Computed values

compound  space group  system  method  remark  result
Ta8V  I4/mmm, no. 139  -  PET-OMat-S (machine-learned potential)  -  E_form 0.02 eV atom⁻¹
HgZn3S3Se  P3m1, no. 156  -  r2SCAN  -  unit-cell parameter a 3.934 Å; lattice parameter c 26.08 Å
Ag2SbF8  C2/m, no. 12  (001) surface, t_film = 8.8 Å  BEEF-vdW  doubtful: the gap is so narrow that the bands may be crossed or inverted  calculated band-gap energy 0.11 eV
Sc2Co3Si  P6_3/mmc, no. 194  Ge_Si center, 1-in-6 replacement  MS-B86bl  -  density of states within about 0.4 eV of the Fermi energy 0.927 states/eV per atom
Li2H2Zn2C2SeO7  Cm, no. 8  two dopants in close proximity  HSE06  -  calculated widest DOS gap near the Fermi level EF 3.197 eV; calculated gap between the highest occupied and lowest unoccupied levels 3.197 eV; pair binding energy (negative = bound) -0.075 eV
Ba2SrAg  R3m, no. 160  -  r2SCAN  -  E_form -0.07 eV atom⁻¹
In2GaAlSe6  C2/c, no. 15  (001) surface, t_film = 7.9 Å  HSE06  -  calculated min. direct gap 2.343 eV
HfTiSe4  P-3m1, no. 164  In_Hf center, 1-in-6 replacement  r²SCAN+D3(BJ)-ATM  -  calculated gap between the highest occupied and lowest unoccupied levels 0.000 eV
AlSb  Cmcm, no. 63  -  HSE12  -  density of states within about 0.4 eV of the Fermi energy 0.244 states/eV per atom
Sc4STe5  C2/m, no. 12  -  MS-B86bl  doubtful: it includes the strain energy of another functional's geometry  E_form -1.29 eV atom⁻¹
Ca5Pd4Au  P4/mmm, no. 123  neutral Ca_Pd center (next to 8 Ca and 6 Pd), supercell size: 40 atoms, reference: pure elements  r²SCAN+SOC  doubtful: it includes the strain energy of another functional's geometry  energy of formation 2.18 eV
La4Ir3Cu  Pmm2, no. 25  -  MS-PBEl  -  density of states within about 0.4 eV of the Fermi energy 0.557 states/eV per atom
Zr3AlN2  P6_3/mmc, no. 194  Sn_Zr center (6-fold site), 1-in-24 replacement  r²SCAN+SOC  doubtful: it includes the strain energy of another functional's geometry  ΔE_sub 7.36 eV
Al5InP2As3Sb  Pmm2, no. 25  -  HSE06  -  calculated band-gap energy 1.47 eV
Ru3PtAl4  Pmmm  Si substituting for Al (next to 6 Al and 8 Ru), 1 in 16  r²SCAN+SOC  doubtful: it includes the strain energy of another functional's geometry  ΔE_sub -0.19 eV
ZrTi2WN2  Amm2, no. 38  -  PET-OMAD-S (machine-learned potential)  -  bulk modulus 222 GPa
In3Te2  R-3m, no. 166  (11-20) surface, t_film = 4.3 Å  HSE06  doubtful  conduction band minimum below the vacuum level 4.65 eV
FePd2Ni5  Pbam, no. 55  -  r2SCAN  -  unit-cell parameter a 5.122 Å; unit cell dimension b 10.27 Å; lattice parameter c 3.625 Å
La3RuIn  -  (10-10) film, about 13 Å thick (on the ordered crystal's own axes)  SOGGA  -  density of states within about 0.2 eV of the Fermi energy 0.851 states/eV per atom
KCaBr3  R-3, no. 148  -  r2SCAN  -  E_form -2.30 eV atom⁻¹
Fr5Br2I3  C2/m, no. 12  (110) surface, t_film = 15.2 Å  HSE06  -  calculated band-gap energy 4.22 eV
V3W3Mo  P-1, no. 2  -  HSE06  -  calculated band-gap energy 0.00 eV
Li2TiO3  C2/c, no. 15  neutral V_Li center (site 2 of 2), cell size N_atoms = 36  PBEsol  doubtful  total spin moment per cell 0.271 Bohr magnetons; largest single-site spin moment (m_max) 0.022 Bohr magnetons
ZrSn2S6  P-31m, no. 162  atomically thin sheet, 3-layer  LDA  -  cleavage energy Ecl 0.22 J m⁻²
HfTi5Nb2N8  I4/mmm, no. 139  neutral V_N center (next to 1 Hf, 2 Nb and 3 Ti), cell size N_atoms = 32  r2SCAN  -  density of states within about 0.4 eV of the Fermi energy 0.440 states/eV per atom
Sr4Se3Te  I4/mmm  -  r2SCAN  -  V/N 32.7 Å3/atom
anhydrous phase B-type Mg14Ge5O24  -  neutral V_Mg center (site 6 of 6), cell size N_atoms = 86  MS1  -  total spin moment per cell 1.999 Bohr magnetons; largest single-site spin moment (m_max) 0.521 Bohr magnetons
CrPd2Au6  C2/m, no. 12  -  HSE06  not the ground state  density of states within about 0.2 eV of the Fermi energy 0.256 states/eV per atom; DOS spin polarization near EF 8.65 %; largest single-site spin moment (m_max) 4.034 Bohr magnetons
Cd3HgSe4  Amm2  -  r2SCAN  -  hole conductivity effective mass (directional harmonic mean) 0.137 m_e; shear modulus (VRH average) 14.83 GPa; modulus of elasticity (Hill average) 40.61 GPa; ν_VRH 0.369; polycrystalline longitudinal sound velocity 3.422 km s⁻¹; isotropic aggregate VS 1.561 km s⁻¹
Zr2Si  I4/mcm  Nb substituting for Si, 1 in 8  WC  -  density of states within about 0.4 eV of the Fermi energy 0.761 states/eV per atom
Ni4Au2Cu3  C2/m, no. 12  -  r2SCAN  -  density of states within about 0.4 eV of the Fermi energy 0.947 states/eV per atom; DOS spin polarization near EF -50.59 %; largest single-site spin moment (m_max) 0.454 Bohr magnetons
Y3Ag2Al7  C2/m, no. 12  -  HISS  -  density of states within about 0.4 eV of the Fermi energy 0.277 states/eV per atom